Simulation summary

| Crystal | System | Method | Remark | O 1s binding energy shift in the initial-state approximation, relative to the O mean in the pristine film [eV] | Defect-induced initial-state shift in the O 1s binding energy of the same atom [eV] |
|---|---|---|---|---|---|
| low-density a-InGaZnO4 model with ρ = 5.53 g·cm⁻³ | O atom (bonded to 2 In and 2 Zn; to 2 In and 1 Zn without the defect; 2.89 Å from the defect) at an O vacancy (charge 0; the missing O was bonded to 1 In and 2 Ga; nearest metals Ga at 1.5 Å, In at 1.7 Å, Ga at 2.5 Å, Zn at 3.3 Å and In at 3.4 Å) | DFT-r2SCAN | not checked against measurements; a learned potential made the glass; with the core hole its sign may differ | -0.24 | -0.17 |
| amorphous In-Ga-Zn oxide (In:Ga:Zn = 1:1:2) | O atom (bonded to 1 Ga and 2 Zn; 3.69 Å from the defect) at interstitial H (charge +1; as a hydroxyl; nearest metals Ga at 2.5 Å, Zn at 2.6 Å, Zn at 2.6 Å, Ga at 2.7 Å and In at 2.7 Å) | DFT-r2SCAN | not checked against measurements; a learned potential made the glass; without the cell's charged background, about 0.2 eV higher per unit of positive charge; with the core hole its sign may differ | -0.33 | 0.26 |
| amorphous In-Ga-Zn oxide (In:Ga:Zn = 1:1:4) | O atom (bonded to 1 Ga and 3 Zn; 3.05 Å from the defect) at an O vacancy holding one H (charge +1; as H on metal; the missing O was bonded to 4 Zn; nearest metals Zn at 1.9 Å, Zn at 2.1 Å, Zn at 2.4 Å, Zn at 2.8 Å and Zn at 2.9 Å) | DFT-r2SCAN | not checked against measurements; a learned potential made the glass; without the cell's charged background, about 0.2 eV higher per unit of positive charge; with the core hole its sign may differ | -0.07 | 0.05 |
| amorphous Ga-Zn oxide (Ga:Zn = 2:1) | O atom (bonded to 3 Ga; 3.98 Å from the defect) at an O vacancy (charge 0; the missing O was bonded to 3 Ga; nearest metals Ga at 1.4 Å, Ga at 1.6 Å, Ga at 2.3 Å, Zn at 3.2 Å and Ga at 3.3 Å) | DFT-r2SCAN | not checked against measurements; a learned potential made the glass; with the core hole its sign may differ | 0.86 | 0.44 |
| a-InZnO (In:Zn = 1:1) | O atom (bonded to 3 In and 1 Zn; 2.48 Å from the defect) at an O vacancy holding two H (charge 0; as two H on metals; the missing O was bonded to 4 In; nearest metals In at 2.1 Å, In at 2.1 Å, In at 2.3 Å, In at 2.5 Å and In at 3.5 Å) | DFT-r2SCAN | not checked against measurements; a learned potential made the glass; includes a lasting rearrangement of the glass; with the core hole its sign may differ | -0.07 | 0.44 |
| In-Ga-Zn oxide (amorphous, 3:1:1 metal atomic ratio) | O atom (bonded to 2 In and 1 Ga; 2.53 Å from the defect) at interstitial H (charge -1; as a hydroxyl; nearest metals Ga at 2.5 Å, In at 2.7 Å, In at 3.0 Å, In at 3.0 Å and In at 3.3 Å) | DFT-r2SCAN | not checked against measurements; a learned potential made the glass; it may ionize in a larger cell; metals trap two of the electrons, and in HSE06 such forms are almost never as stable as charge +1; includes a lasting rearrangement of the glass; without the cell's charged background, about 0.2 eV higher per unit of positive charge; with the core hole its sign may differ | -0.61 | -0.40 |
| In-Ga-Zn oxide (amorphous, 2:1:2 metal atomic ratio) | O atom (bonded to 2 In and 1 Zn; to 2 In and 2 Zn without the defect; 2.82 Å from the defect) at an O vacancy holding one H (charge -1; as H on metal; the missing O was bonded to 2 Ga and 1 Zn; nearest metals Zn at 1.7 Å, Ga at 1.8 Å, Ga at 2.6 Å, Zn at 2.9 Å and In at 3.2 Å) | DFT-r2SCAN | not checked against measurements; a learned potential made the glass; it may ionize in a larger cell; metals trap two of the electrons, and in HSE06 such forms are almost never as stable as charge +1; includes a lasting rearrangement of the glass; without the cell's charged background, about 0.2 eV higher per unit of positive charge; with the core hole its sign may differ | 0.12 | -0.23 |
| In2O3 in the amorphous phase | O atom (bonded to 4 In; 3.30 Å from the defect) at an O vacancy holding one H (charge -1; as H on metal; the missing O was bonded to 3 In; nearest metals In at 1.8 Å, In at 1.9 Å, In at 2.2 Å, In at 3.5 Å and In at 3.5 Å) | DFT-r2SCAN | not checked against measurements; a learned potential made the glass; it may ionize in a larger cell; metals trap two of the electrons, and in HSE06 such forms are almost never as stable as charge +1; without the cell's charged background, about 0.2 eV higher per unit of positive charge; with the core hole its sign may differ | 0.30 | -0.15 |
| In-Ga-Zn oxide (amorphous, 1:2:1 metal atomic ratio) | O atom (bonded to 2 In, 1 Ga and 1 Zn; 3.97 Å from the defect) at interstitial H (charge -1; as a hydroxyl; nearest metals Ga at 2.5 Å, Ga at 2.6 Å, Ga at 2.6 Å, In at 2.7 Å and Ga at 3.4 Å) | DFT-r2SCAN | not checked against measurements; a learned potential made the glass; metals trap two of the electrons, and in HSE06 such forms are almost never as stable as charge +1; includes a lasting rearrangement of the glass; without the cell's charged background, about 0.2 eV higher per unit of positive charge; with the core hole its sign may differ | 0.13 | 0.18 |
| amorphous In-Zn oxide (In:Zn = 5:1) | O atom (bonded to 4 In; 3.28 Å from the defect) at interstitial H (charge +1; as a hydroxyl; nearest metals In at 2.6 Å, In at 2.7 Å, In at 2.7 Å, In at 2.8 Å and In at 3.0 Å) | DFT-r2SCAN | not checked against measurements; a learned potential made the glass; without the cell's charged background, about 0.2 eV higher per unit of positive charge; with the core hole its sign may differ | 0.42 | -0.03 |
| In-Ga-Zn oxide (amorphous, 2:1:1 metal atomic ratio) | O atom (bonded to 3 In; 3.58 Å from the defect) at an O vacancy holding one H (charge +1; as H on metal; the missing O was bonded to 3 In and 1 Zn; nearest metals In at 1.9 Å, In at 2.2 Å, In at 2.3 Å, Ga at 3.5 Å and Zn at 3.5 Å) | DFT-r2SCAN | not checked against measurements; a learned potential made the glass; includes a lasting rearrangement of the glass; without the cell's charged background, about 0.2 eV higher per unit of positive charge; with the core hole its sign may differ | -0.18 | 0.15 |
| In-Ga-Zn oxide (amorphous, 1:3:2 metal atomic ratio) | O atom (of a hydroxyl; neighbours Ga at 1.90 Å (which has 4 O), Ga at 1.96 Å (4 O); H at 0.995 Å; 0.99 Å from the defect) at an O vacancy holding two H (charge +2; as one H on metal and a hydroxyl; the missing O was bonded to 2 In and 1 Ga; nearest metals Ga at 1.9 Å, In at 2.1 Å, In at 2.2 Å, Ga at 3.2 Å and Ga at 3.2 Å) | DFT-r2SCAN | not checked against measurements; a learned potential made the glass; without the cell's charged background, about 0.2 eV higher per unit of positive charge; with the core hole its sign may differ | 0.91 | 1.47 |
| a-GaZnO (Ga:Zn = 5:1) | O atom (bonded to 3 Ga and 1 Zn; to 3 Ga without the defect; 3.72 Å from the defect) at an O vacancy (charge +2; the missing O was bonded to 3 Ga; nearest metals Ga at 2.3 Å, Ga at 2.3 Å, Ga at 2.6 Å, Ga at 2.8 Å and Ga at 3.5 Å) | DFT-r2SCAN | not checked against measurements; a learned potential made the glass; without the cell's charged background, about 0.2 eV higher per unit of positive charge; with the core hole its sign may differ | -0.40 | 0.02 |
| amorphous In-Ga-Zn oxide (In:Ga:Zn = 2:2:1) | O atom (bonded to 2 In and 1 Ga; 3.26 Å from the defect) at interstitial H (charge +1; as a hydroxyl; nearest metals In at 2.3 Å, Ga at 2.6 Å, In at 2.6 Å, In at 2.7 Å and Ga at 2.9 Å) | DFT-r2SCAN | not checked against measurements; a learned potential made the glass; without the cell's charged background, about 0.2 eV higher per unit of positive charge; with the core hole its sign may differ | -0.41 | 0.02 |